ordered Cs0.5RbNa1.5P (space group R-3m); HSE06; cell volume per atom 36.4 Å3/atom
ordered Cs0.5Rb0.5KZnO2 (space group Amm2); SevenNet-l3i5 (machine-learned potential); elastic-constant Debye temperature TD 210.0 K
As2OSeS (space group P1); HISS (remark: doubtful: it includes the strain energy of another functional's geometry); As2OS2–As2OSe2 mixing energy (P1 endmembers as reference) 14.51 meV atom⁻¹
Mn2CdSi (space group P4/mmm); HSE06; calculated energy band gap 0.00 eV